We ran hybrid DFT (HSE06) on diffusion of interstitial potassium in zinc-blende SiGe (an ordered alloy, path: the lowest for long-range travel, charge +1) (remark: a rival form or path lies close; not checked against measurements) and found that its ΔP_min, lowest principal value of the transition-state elastic dipole tensor less the orientational average of the ground-state one (P > 0 for expansion) is -11.2 eV, its ΔP2 (ΔP1 ≤ ΔP2 ≤ ΔP3), principal values of the saddle-point elastic dipole minus the orientation-averaged ground-state dipole, positive = expansive is 8.3 eV and its largest eigenvalue of ΔPij = Pij(saddle) − ⟨Pij(ground state)⟩ averaged over orientations (positive for lattice expansion) is 8.3 eV.
We ran hybrid DFT (HSE06) on the carbon–vacancy pair moving on the oxygen sublattice in cubic yttria (path: the lowest for long-range travel, charge 0) (remark: a rival form or path lies close; not checked against measurements) and found that its ΔP_min, lowest principal value of the transition-state elastic dipole tensor less the orientational average of the ground-state one (P > 0 for expansion) is 2.5 eV, its ΔP2 (ΔP1 ≤ ΔP2 ≤ ΔP3), principal values of the saddle-point elastic dipole minus the orientation-averaged ground-state dipole, positive = expansive is 9.7 eV and its largest eigenvalue of ΔPij = Pij(saddle) − ⟨Pij(ground state)⟩ averaged over orientations (positive for lattice expansion) is 15.2 eV.
When diffusion of interstitial indium in sinoite (disilicon dinitride oxide) (path: the lowest for long-range travel along one line, charge +1) is calculated with DFT (r2SCAN) (remark: not checked against measurements), the ΔP_min, lowest principal value of the transition-state elastic dipole tensor less the orientational average of the ground-state one (P > 0 for expansion) is -4.7 eV, the ΔP2 (ΔP1 ≤ ΔP2 ≤ ΔP3), principal values of the saddle-point elastic dipole minus the orientation-averaged ground-state dipole, positive = expansive is 0.2 eV and the largest eigenvalue of ΔPij = Pij(saddle) − ⟨Pij(ground state)⟩ averaged over orientations (positive for lattice expansion) is 8.7 eV.
We ran DFT (PBEsol) on La migration by the vacancy mechanism in bixbyite In2O3 (Ia-3) (path: the lowest for long-range travel, on In's site, paired with a vacancy of In, charge -3) (remark: a rival form or path lies close; not checked against measurements) and found that its ΔP_min, lowest principal value of the transition-state elastic dipole tensor less the orientational average of the ground-state one (P > 0 for expansion) is -3.6 eV, its ΔP2 (ΔP1 ≤ ΔP2 ≤ ΔP3), principal values of the saddle-point elastic dipole minus the orientation-averaged ground-state dipole, positive = expansive is 3.1 eV and its largest eigenvalue of ΔPij = Pij(saddle) − ⟨Pij(ground state)⟩ averaged over orientations (positive for lattice expansion) is 8.9 eV.